DFT results

With DFT-r2SCAN, we obtain for BiHfTaO6 (bismuth hafnium tantalum oxide) (Pc) a volume of 13 Å³/atom. With DFT-r2SCAN, we obtain for Zn3PtS4 (zinc platinum sulfide) (Pm-3m) a shear modulus of 57 GPa and a Young's modulus of 147 GPa. Calculations on Lu2Si3O9 (P-62m) with r2SCAN+D3 yield a formation energy of -3.3 eV/atom. With r2SCAN+D3, we obtain for Gd2TeS2 (P-3m1) a magnetic moment of 0.0 μB/atom. Calculations on BaLaTi2O6 (barium lanthanum titanium oxide) (Fm-3m) with DFT-PBE yield a magnetic moment of 0.0 μB/atom. Calculations on Cs2ZnSn4 intermetallic (C2) with DFT-PBE yield a density of 4.00 g/cm³ and a cohesive energy of 2.37 eV/atom. Calculations on LaLuNi4B4 (lanthanum lutetium nickel boride) (C2) with DFT-PBE yield a volume of 13 Å³/atom. Calculations on uranium nitride chloride (P4/nmm) with DFT-PBE yield a density of 7.69 g/cm³, an energy above competing phases of -66 meV/atom, a cohesive energy of 5.93 eV/atom and a states at Fermi level of 1.06 per eV per atom.